Simulation summary

| Crystal | Space group | Case | Theory | Remark | Result |
|---|---|---|---|---|---|
| MgSc₂Se(112̄0) surface | R3̄m | thickness t = 7.2 Å | r²SCAN+D3(BJ)-ATM | - | specific surface energy 1.11 J m⁻² |
| LaGa₂Al₂ | I4/mmm | La-site Lu (LuLa), 1 out of 9 | DFT-HSE06 | doubtful: it includes the strain energy of another functional's geometry | substitutional energy 1.27 eV |
| stannite-type copper zinc silicon selenide | - | - | DFT-r2SCAN | - | cell parameter a 5.525 angstrom; unit-cell parameter c 11.08 angstrom |
| Ag₄Cu | - | slab model of the (001) surface, around 9 Å thick, {111} surface in the parent cubic setting | DFT-PBEsol | - | density of electronic states g(E) within roughly 0.2 eV on either side of the Fermi level 0.315 states/eV per atom |
| Ba₅RhAu₂(0 1 0) surface | Pbam | thickness t = 13.4 Å | MS0 | doubtful: the cells may differ in a second way, such as a distortion that only some of them made, so their differences needn't come from the stated change | work function φ 2.30 eV |
| NaAcPb2S4 | I4/mmm | (100) surface, 8.9 Å film | r²SCAN+SOC | doubtful: it includes the strain energy of another functional's geometry | specific surface energy 0.39 J m⁻² |
| Sr₂AlBiO₆ | P2₁/c | neutral Bi-site vacancy (VBi), 40-site supercell | PBEsol+D3 | - | total spin magnetic moment of the cell 5 μB; largest on-site spin moment 0.664 μB |
| HfRhAs(101̄0) surface | P6̄2m | thickness t = 5.7 Å | DFT-r2SCAN | - | mean distance to the closest neighbouring atom 2.593 angstrom; vertical distance between the film's topmost and bottommost nuclei 4.232 angstrom; minimum distance between any two atoms 2.476 angstrom |